Computed values

Sr3CaRu4P4 in I4mm by r2SCAN+SOC (remark: doubtful: it includes the strain energy of another functional's geometry) → mixing enthalpy with respect to P4/nmm SrRuP and P4/nmm CaRuP -0.319 meV atom⁻¹